First-principles data

1. perovskite CdZrO3, stress-free, space group R3c, pseudocubic axes a ≤ b ≤ c: PBEsol on r2SCAN+rVV10 geometries (remark: not checked against measurements) mean Born dynamical charge of cadmium in the a direction 2.47 e, bb component of the Born effective charge tensor averaged over Cd sites 2.47 e, mean Z*cc(Cd) 2.47 e, mean Born dynamical charge of zirconium in the a direction 5.82 e, bb component of the Born effective charge tensor averaged over Zr sites 5.82 e, mean Z*cc(Zr) 5.82 e
2. amorphous HfO2 on amorphous InGaZnO4, Ga atom (bonded to 3 O at 1.87 to 1.94 Å and 1 In at 2.70 Å; 1.7 Å from the defect's centre; 6.8 Å into the amorphous InGaZnO4 from the interface) at an O vacancy (charge 0; 5.2 Å into the amorphous InGaZnO4 from the interface) in a stack: PBEsol ΔSCF on HSE06 geometries (remark: atoms' shifts narrowly missed their lab check; one small model of the interface) Ga 2p binding energy shift relative to the average inside the defect-free amorphous InGaZnO4 -0.25 eV, initial-state (IS) core-level shift ΔEIS of Ga 2p, with the mean binding energy inside the defect-free amorphous InGaZnO4 taken as zero 0.39 eV, final-state shift ΔEFS(Ga 2p) vs. the mean line inside a-InGaZnO4 without the defect -0.64 eV